N-adsorbed Al(110) (θ = 4.4 N/nm², initially adsorbate-free surface), 0.90 nm² surface cell by r²SCAN+rVV10 (remark: a rebuilt layer, which a real surface needn't reach) -> mean N-Al bond length (added N bonded to 4 Al, with at least one of those over 0.6 Å above it) 1.908 Å